{"compound": "MoS2", "system": "two-dimensional structure, -1.5% uniaxial strain along a shortest lattice vector", "method": "PBEsol", "electron affinity [eV]": 3.97}
{"compound": "BN", "system": "two-dimensional structure", "method": "HSE06@PBE", "electron affinity [eV]": 0.98}
{"compound": "GaN", "system": "two-dimensional structure", "method": "PBE", "electron affinity [eV]": 3.14}
{"compound": "GaTe", "system": "two-dimensional structure, on the lattice of GaSe", "method": "PBEsol", "electron affinity [eV]": 3.66}
{"compound": "Sn3S2Se4", "system": "two-dimensional structure, +1.6% biaxial strain in its plane", "method": "PBEsol+SOC", "remark": "doubtful", "electron affinity [eV]": 5.21}
{"compound": "Sn2Pb2I7Br", "system": "two-dimensional structure, +2% biaxial strain in its plane", "method": "PBEsol", "remark": "doubtful", "electron affinity [eV]": 4.08}
{"compound": "GeSSe", "system": "two-dimensional structure, -0.8% biaxial strain in its plane", "method": "PBE", "remark": "doubtful", "electron affinity [eV]": 5.61}
{"compound": "ZrSe2", "system": "sheet", "method": "PBE+SOC", "electron affinity [eV]": 5.15}
{"compound": "BiSb3Se6", "system": "two-dimensional structure", "method": "WC", "electron affinity [eV]": 5.13}
{"compound": "BiSbTe3", "system": "two-dimensional structure", "method": "LDA", "electron affinity [eV]": 3.87}
{"compound": "Ge2SSe", "system": "sheet, +2.4% biaxial strain in its plane", "method": "HSE06@PBE", "electron affinity [eV]": 3.29}
{"compound": "Ga2SeS", "system": "sheet, +1.5% biaxial strain in its plane", "method": "PBE", "remark": "doubtful", "electron affinity [eV]": 4.11}
{"compound": "WSSe", "system": "two-dimensional structure", "method": "PBE", "remark": "doubtful", "electron affinity [eV]": 3.09}
{"compound": "MoSe2", "system": "two-dimensional structure, on the lattice of MoS2", "method": "PBE", "electron affinity [eV]": 3.75}
{"compound": "HfSSe", "system": "sheet", "method": "PBE", "electron affinity [eV]": 5.00}
{"compound": "GeBiSbS4", "system": "sheet", "method": "HSE06", "remark": "doubtful", "electron affinity [eV]": 6.05}